Computed values

Within r²SCAN+rVV10, a free-standing slab model of the (011) surface of polar orthorhombic Pmn2_1 HfO2 containing 5 cation layers (indexed on a 3.4 × 5.1 × 3.8 Å cell, in-plane lattice relaxed, with areas as cut, bare, faces named by its polarization as cut) (remark: not checked against measurements; the film left that phase as it relaxed, and what it became depends on the search; the k-mesh can miss a band edge) is found to have an ionization energy I at the face with positive polarization charge of 6.90 eV, an ionisation energy I of the surface with negative bound charge of 6.90 eV, an E_vac − E_CBM at the positive polar face of 2.71 eV, an electron affinity of the negative polar surface of 2.71 eV and a calculated VBM–CBM gap (counting any surface states) of 4.19 eV.
Within rev-vdW-DF2, H2 on W(110) precovered with 0.5 ML O in threefold hollow sites, (2×1) cell (undissociated, 0.88 molecules/nm²) (remark: not checked against measurements; at best metastable, as a reacted form is lower in r2SCAN+rVV10) is found to have an adsorption energy, negative when adsorption is favourable of -0.06 eV.
The removal of one surface atom as GeCl(g) on Cl adsorbed on clean Ge(100)-p(2×2) with tilted dimers, 4.7 atoms/nm² (lateral cell area of 1.28 nm²) was studied in HSE06//r²SCAN+rVV10 (remark: not checked against measurements; an upper bound), where its ΔE_rem (minimum over sites found, any ligands supplied by the surface) equals 4.49 eV.
Within ωB97M-V/C-PCM//B3LYP-D4, the aqueous SiF3-OSi(OH)F2 + HF reaction (Si–O cleavage, SiO2 cluster model) (3 added explicit waters, c(etchant) = 1 mol/L, along the associative path) (remark: this method missed its lab check; the change with temperature is unreliable) is found to have a log10 of the per-bond transition state theory rate in s⁻¹ at 80 °C in 1 M etchant of 6.9.
breakdown of CCHCHC(C)CHC already adsorbed on rhodium (111) into CCHCHCCHC* and adsorbed C was studied in rev-vdW-DF2 (remark: this method missed its lab check; the saddle has no imaginary mode on a rigid slab; the barrier may be too low, as DFT didn't follow the whole path), where its activation energy (E_a) relative to the adsorbed reactant state equals 1.19 eV.
the reaction CoCl* → Co* + Cl* on Si-terminated CoSi2(111) precovered with 2.7 Co per nm² (simulation cell of 1.12 nm² in the surface plane) was studied in RPBE//rev-vdW-DF2 (remark: the program warned about an electronic state), where its activation energy (E_a) relative to the adsorbed reactant state equals 0.03 eV, its E_a,rev (from separately adsorbed products) equals 0.01 eV and its ΔΔE_TS (covered − clean, each vs. gas phase) equals -0.27 eV.
monoclinic Hf0.5Zr0.5O2, space group P21/c, with Ti substituted on 25% of the cation sublattice (fully relaxed, single Hf12Zr12Ti8O64 SQS) was studied in r²SCAN+rVV10, where its calculated density equals 7.220 g cm⁻³ and its effective polar phonon frequency equals 331 cm^-1.
Within PBEsol, HfO2 (polar orthorhombic Pca2₁) doped with Fe on 6.25% of the cation sublattice and charge-balanced by vacancies on 1.56% of O sites (fully relaxed, one Hf30Fe2O63 SQS, uniform shift-across (SA) switching path through Pbcm, O passing through the cation planes) (remark: the same calculation in r2SCAN+rVV10 missed its lab check; real films switch at far lower fields) is found to have an E_c,int from the path's maximum slope, forward direction of 16.1 MV/cm and an intrinsic coercive field for backward switching, from the steepest slope of the energy path of 15.9 MV/cm.
Within RPBE//rev-vdW-DF2, the reaction cyclo[C(CHCH3)CHCHCHCH]* → cyclo[C(CHCH2)CHCHCHCH]* + H* on Ni-terminated δ-Ni2Si(100) (axes b < a < c) (remark: not checked against measurements) is found to have a reaction energy for separately adsorbed reactants and products of 0.21 eV.
Within BEEF-vdW on rescaled rev-vdW-DF2 geometries, one N atom filling a single Ti vacancy 4.0 Å beneath the Al-terminated (110) facet of Al3Ti (optimized geometry has N off its nominal site) (remark: the same calculation in rev-vdW-DF2 missed its lab check on pure metals) is found to have a reaction energy of N-for-Ti substitution by NH3 gas, with 3/2 H2(g) and solid Ti as by-products of 2.46 eV.
Sc_Al–V_N complex at the 180° (10-10) domain wall in wurtzite AlN (zigzag IDB*, defect charge +1 e, positions (0.333, 0.667, 0) and (0.333, 0.667, -0.5) in fractions of the non-polar parent unit cell, 1 defect/93 Å² of domain wall, wall constrained to stay flat while moving) was studied in HSE06 on r²SCAN+rVV10 geometries (remark: not checked against measurements), where its clean-wall barrier for an equal wall area equals 3.071 eV.
Within r²SCAN, an In atom (bonded to 6 O; 3.95 Å from the defect) at an O vacancy (charge 0; the missing O was bonded to 2 In, 1 Ga and 1 Zn; nearest metals Ga at 1.7 Å, In at 2.1 Å, In at 2.4 Å, Zn at 2.7 Å and Zn at 2.9 Å) in amorphous oxide with a metal composition of In:Ga:Zn = 2:1:3 (remark: such values missed their lab check, which had only other elements; a learned potential made the glass; it may ionize in a larger cell) is found to have a C_Q (e²qQ/h) of ¹¹⁵In of 212 MHz and an EFG tensor asymmetry of 0.86.
An O atom (in CH3O; bonded to C, and to Al of the surface) of reacted MeOH (split into CH3O (on Al) and H (on N)) on pristine AlN(10-10) (surface coverage 1.08 nm⁻²) was studied in r²SCAN+rVV10 (remark: other products may be lower), where its internuclear distance of the oxygen-carbon bond equals 1.40 Å, its interatomic distance of the O-Al bond (adsorbate to substrate) equals 1.71 Å and its z − z(top heavy atom of the adsorbate-free surface) equals 1.8 Å.
Within r²SCAN-D4/SMD//B3LYP-D4, the Si–N bond-breaking reaction between H3PO4 and Si(OH)3-NHSiF3 (silicon nitride in the cluster approximation) under aqueous conditions (3 added explicit waters, c(etchant) = 1 mol/L, along the associative path) (remark: this method missed its lab check; the change with temperature is unreliable; ωB97M-V's Si-N barriers are far below those from measured etch rates) is found to have a log10 of the per-bond transition state theory rate in s⁻¹ at 80 °C in 1 M etchant of 2.8 and a log10 of the per-bond transition state theory rate in s⁻¹ at 160 °C in 1 M etchant of 2.6.
Within DD-PBE0, interstitial Cl in amorphous In-Zn oxide (In:Zn = 2:1) (at a site where it rests at charge -1 as a chloride ion, with Cl bonded to Zn at 2.35 Å, In at 2.48 Å, Fermi level at the conduction band minimum, against ½Cl2) (remark: a learned potential made the glass; not checked against measurements; one site in one model; includes a lasting rearrangement of the glass) is found to have a formation energy in charge state -1 of -0.50 eV.
Within r²SCAN+rVV10, the reaction Si-H* + PH2(tBu) → Si-PH2* + isobutane (PH2(tBu) = (tert-butyl)phosphine) on Si(110):H with one Si–H bond per top-layer atom (lateral cell area: 1.25 nm²) (remark: this method missed its lab check on barriers; from a constrained structure, not a true saddle) is found to have a surface reaction barrier starting from the adsorbed state of 3.59 eV and an apparent barrier (transition state vs. separated reactants) of 3.29 eV.